Simulation summary

Formula & Symmetry & Method & Remark & Formation energy per atom [eV atom⁻¹] & experiment \\
\hline
tetragonal C2 Ti1 V1 & P4/mmm, no. 123 & PET-OMAD-S (machine-learned potential) & - & -0.74 & - \\
hexagonal Hf3 Mo1 N4 & P$\bar{6}$m2, no. 187 & PBE+SOC & doubtful: it includes the strain energy of another functional's geometry & -1.25 & - \\
rock-salt magnesium sulfide & Fm$\bar{3}$m, no. 225 & PBE+D3 & - & -1.54 & formation enthalpy = -347 kJ/mol, or -1.8 eV/atom (298 K) \\
tetragonal In1 Na1 Se2 & I4/mcm, no. 140 & PET-OMAD-S (machine-learned potential) & - & -0.77 & - \\
cubic Ag1 Ni2 Sn1 & Fm$\bar{3}$m, no. 225 & MACE-MPA-0 (machine-learned potential) & - & -0.04 & - \\
tetragonal Cd1 Pt1 & P4/mmm, no. 123 & PBEsol & - & -0.31 & - \\
WVC & I-4m2 & r2SCAN & - & -0.22 & - \\
rhombohedral sodium azide (NaN$_3$) & R$\bar{3}$m, no. 166 & r²SCAN+D3(BJ) & doubtful: it includes the strain energy of another functional's geometry & -0.16 & formation enthalpy = 21.71 kJ/mol (298 K) \\
hexagonal Ag1 Al1 Cu2 & P$\bar{6}$m2, no. 187 & rev-vdW-DF2 & - & 0.17 & - \\
hexagonal molybdenum diphosphide (MoP$_2$) & P6/mmm, no. 191 & PBE & - & 0.44 & - \\
trigonal C1 N2 Nb1 Zr2 & P$\bar{3}$m1, no. 164 & PBEsol & - & -1.37 & - \\
Ti2CGe MAX phase & P63/mmc & r2SCAN & - & -0.93 & - \\
orthorhombic Si4 Ti1 V1 & F222, no. 22 & PBEsol & - & -0.62 & - \\
B8PN7 & P3m1 & PET-OMAD-S (machine-learned potential) & - & -0.95 & - \\
tetragonal Al3 Cu2 Ni1 & P4/mmm, no. 123 & r2SCAN & doubtful: it includes the strain energy of another functional's geometry & -0.38 & - \\
trigonal Al3 Cu1 Ni1 & P3m1, no. 156 & PET-OMat-S (machine-learned potential) & - & -0.43 & - \\